compound; space group; experiment; method; remark; result
NdS2(011) [P21/c] covered by ZrRu(111) [Pm-3m]; -; -; r²SCAN+rVV10; this method failed a lab check: work of separation; work of separation 2.91 J m-2
P63mc CdSe(10-10) on P42/n Ag4SiO4(101); -; -; r²SCAN+rVV10; -; "work of separation 0.994 J m-2; shortest nearest-neighbour distance across the interface 2.22 Å; interface dipole potential step ΔV 0.137 eV"
Tl2Ge2O7; C2/m; -; DFT (r2SCAN); -; volume per atom 13.8 Å³/atom
Lu(0001) [P63/mmc] contact to Al2O3(01-12) [R-3c], fit 2; -; -; r²SCAN+rVV10 with HSE06 band edges; this method failed a lab check: a barrier's change between two metals on one substrate; "n-SBH 2.91 eV; p-SBH 5.28 eV"
WO3; Fd-3m; WO3 (yellow, P21/c): formation enthalpy = -840 kJ/mol, or -2.18 eV/atom (298 K); DFT (r2SCAN); -; formation enthalpy -2.26 eV per atom
P63/mmc BN(0001) on P212121 GeF2(101); -; -; r²SCAN+rVV10 with HSE06 band edges; -; "valence-band offset (BN minus GeF2) 0.0395 eV; conduction-band offset (BN minus GeF2) 0.415 eV"
HfSi on amorphous Al2O3; -; -; DFT (r2SCAN); "a learned potential made the glass; this method failed a lab check: effective work function on HfO₂"; metal gate effective work function 3.71 eV
AlSb(110) [F-43m] covered by PtCoO2(01-12) [R-3m]; -; -; r²SCAN+rVV10; this method failed a lab check: work of separation; work of separation 1.79 J m-2
Zn2SnO4(001) [Imma] [spinel (100)] covered by Mo2N(001) [I41/amd]; -; -; r²SCAN+rVV10; this method failed a lab check: work of separation; work of separation 2.82 J m-2
AlAs/In0.5Al0.125Ga0.375As interface (substrate: In0.375Al0.625As(001)); -; -; HSE06 with spin–orbit coupling; -; "conduction-band offset (In0.5Al0.125Ga0.375As minus AlAs) -0.465 eV; valence-band offset (AlAs minus In0.5Al0.125Ga0.375As) -0.400 eV; computed bandgap of AlAs 1.74 eV; computed bandgap of In0.5Al0.125Ga0.375As 0.874 eV"
Mo(110) on CaWO4(001); -; -; r²SCAN+rVV10; this method failed a lab check: a work of adhesion's change between two substrates; "work of separation 1.51 J m-2; Wad (capped at 2γ_metal) 1.51 J m-2; equilibrium contact angle 123 °"
Ge0.78125Si0.21875/Si interface (substrate: Si(001)); -; -; HSE06 with spin–orbit coupling; -; "conduction-band offset (Si minus Ge0.78125Si0.21875) -0.287 eV; valence-band offset (Ge0.78125Si0.21875 minus Si) 0.820 eV; computed bandgap of Ge0.78125Si0.21875 0.590 eV; computed bandgap of Si 1.12 eV"
R-3c Al2O3(0001) on F-43m InSb(111)A; -; -; r²SCAN+rVV10; -; "work of separation 0.998 J m-2; shortest nearest-neighbour distance across the interface 2.38 Å; interface dipole potential step ΔV 0.209 eV"
Ge(100)–MoN interface; -; -; r²SCAN with HSE06 band edges; this method failed a lab check: a barrier's change between two nitrides or other such compounds on Si or Ge; "n-SBH 0.712 eV; p-SBH -0.0597 eV"
F-43m ZnSe(110) on Pnma NdGaO3(001); -; -; r²SCAN+rVV10; -; "work of separation 1.30 J m-2; shortest nearest-neighbour distance across the interface 2.00 Å; interface dipole potential step ΔV 0.861 eV"
RbYS2(11-20) [R-3m] covered by NaF(100) [Fm-3m]; -; -; r²SCAN+rVV10; -; "work of separation 0.486 J m-2; shortest nearest-neighbour distance across the interface 2.30 Å; interface dipole potential step ΔV -1.34 eV"